DFT results

Ti₁₃Ge₂O₃₀ (Pmmm) by r2SCAN => total magnetic moment per atom 0.00 Bohr magnetons per atom
GaZrAsO6 (P312) by HSE06 => volume per atom 10.4 Å³/atom
Zn2AsCl (I-42d), Li on Zn's site by the study of a defect (r2SCAN+rVV10, against HSE06's band edges, with one trapped carrier's self-interaction removed) => dopant formation energy ΔEf at EF = E_VBM + Eg/2 1.43 eV
MgHf₆N₃S₆ (Cmc2₁), non-spin-polarized by r2SCAN => volume per atom 16.8 Å³/atom
Ca₂₃PdSn₄O₃₂ (P2/m) by r2SCANh => calculated band-gap energy 1.47 eV
Y₈CuSc₇O₁₆(O₂)₈ (Cm) by r2SCAN => formation energy per atom -2.96 eV per atom
Mg13AlTe7Se7 (R3) by HSEsol => mass per unit volume 3.66 g/cc, formation energy ΔEcp relative to the most competing phases 79 meV atom⁻¹
YPdAu (I4mm) by r2SCAN => volume per atom 20.0 Å³/atom
TlHoW₂O₈ (C2/c), (110) surface plane by r2SCAN (remark: 4f levels left out) => IP 6.60 eV
Ag₂MgSn₃Se₄S₄ (C2/m) by r2SCAN => total magnetic moment per atom 0.00 Bohr magnetons per atom
Sr₄Ga₆O₁₃ (I-43m) by HSE06 => calculated band-gap energy 4.31 eV
Mg₂Ni₃Bi (P6₃/mmc) by a learned potential, on a structure that the potential relaxed and DFT didn't => V_MLIP (MLIP-relaxed geometry, not DFT-relaxed) 15.70 Å³/atom, MLFF formation energy E_form of the MLFF-optimised structure without DFT re-optimisation -0.110 eV per atom, MLIP energy above competing phases (MLIP-relaxed structure, no DFT relaxation) 98 meV atom⁻¹
Hf6Ga3Ge6SiTe2 (Imm2) by r2SCAN+rVV10 => B0 71 GPa
Zn₂₀BeS₂₀ (P1) by r2SCANh => calculated band-gap energy 2.97 eV
Fe₆RuRh (Pmma) by r2SCAN (remark: the magnetic order is undecided) => total magnetic moment per atom 2.17 Bohr magnetons per atom
CaHg2O2 (C2/m) by r2SCAN => formation energy per atom -1.51 eV per atom